Computed values

[r²SCAN+rVV10] clean molybdenum (110) surface, reaction Mo-[C3H7Si]* + MoO2Cl2 → Mo-MoOCl2(O[C3H7Si])* at a full inhibitor layer of trichloro(propyl)silane (bound by Si(nPr)Cl3 → SiC3H7* + 3 Cl*; 2.0 per nm²), 1.54 nm² cell (remark: not checked against measurements): energy change of reaction from isolated reactants to adsorbed products = -1.61 eV
[harmonic transition-state theory on rev-vdW-DF2] the reaction Mo((CH3)3CN)(N(CH3)2)2* → Mo((CH3)3CN)(N(CH3)2)* + N(CH3)2* on Si-terminated hexagonal MoSi2(10-11) (remark: this method missed its lab check on barriers; only an estimate, as no saddle converged): log10 of the rate constant of the forward reaction in s⁻¹ at 200 °C = 9.0, log10 of the rate constant of the forward reaction in s⁻¹ at 300 °C = 9.7, log10 of the rate constant of the forward reaction in s⁻¹ at 400 °C = 10.2, base-10 logarithm of the per-site reverse rate constant in s⁻¹ at 300 °C and unit coverages = 3.7
[DD-RSH-CAM] zinc-blende CdS (F-43m), C on S's site: PL FWHM (300 K, hole capture, initial charge -1) = 0.41 eV
[ωB97X-D3(BJ)] gaseous ZrCl3(OtBu)⁺, doublet, cation of: (tert-butoxo)trichlorozirconium: distance from the zirconium centre to a ligand chlorine atom = 2.296 angstrom, distance between Zr and O = 2.016 angstrom, smallest angle subtended at zirconium by two bonded chlorine atoms = 112 degrees, maximum Cl–Zr–Cl valence angle = 113 degrees, smallest chlorine–zirconium–oxygen angle = 102 degrees, maximum bond angle θ(Cl-Zr-O) = 108 degrees
[r2SCAN meta-GGA] amorphous In-Ga-Zn-O (In:Ga:Zn = 5:1:6), Ga atom (bonded to 5 O; 3.75 Å from the defect) at an O vacancy holding one H (charge -1; as H on metal; the missing O was bonded to 2 In and 2 Zn; nearest metals Zn at 2.0 Å, Zn at 2.1 Å, In at 2.1 Å, In at 2.3 Å and In at 3.7 Å) (remark: such values missed their lab check; a learned potential made the glass; metals trap two of the electrons, and in HSE06 such forms are almost never as stable as charge +1; includes a lasting rearrangement of the glass; the sign means little, as η is near 1): gallium-71 quadrupolar coupling C_Q = -15.4 MHz, electric field gradient asymmetry parameter = 0.90
[r²SCAN+rVV10] amorphous InGaZnO4 with 6.9 OH/nm², reaction O-Ta(NtBu)(NEt2)2* + H2O → O-Ta(NtBu)(NEt2)(OH)* + HNEt2 (co-reactant's ligand exchange; following O-H* + Ta(NtBu)(NEt2)3 → O-Ta(NtBu)(NEt2)2* + HNEt2; the grafted Ta is bonded to two O of the surface), 1.16 nm² cell (remark: this method missed its lab check on barriers; a higher saddle may lie on the way; one patch of a glass that a learned potential made; the reference surface relaxed to a lower form): surface reaction barrier from the adsorbed reactant, E_act = 0.85 eV, ETS relative to separated reactants = -0.16 eV, reverse barrier from the adsorbed products = 0.67 eV
[PBE0-D3(BJ)//ωB97X-D3(BJ)] gaseous OsI4, name: osmium tetraiodide (remark: not checked against measurements; the ion may have a lower form): IP_ad = 7.96 eV
[transition-state theory on ωB97M-V//r²SCAN+rVV10] amorphous SiO2 with 4.1 OH/nm², (cyclopentadienyl)tris(dimethylamido)hafnium adsorbed on a full inhibitor layer of bis(dimethylamino)dimethylsilane (bound by SiMe2(NMe2)2 + H* → SiC4H12N* + C2H7N; 2.1 per nm²), less one molecule per cell,, 1.45 nm² cell (remark: not checked against measurements; one patch of a glass that a learned potential made; the reference layer relaxed to a lower form; the slab has a lower form; with estimated vibrations): Arrhenius E_des for intact molecular desorption at 250 °C = 0.87 eV, log10(k_des/s⁻¹) for molecular desorption at 150 °C = 8.8, log10(k_des/s⁻¹) for molecular desorption at 250 °C = 10.8, log10(k_des/s⁻¹) for molecular desorption at 350 °C = 12.1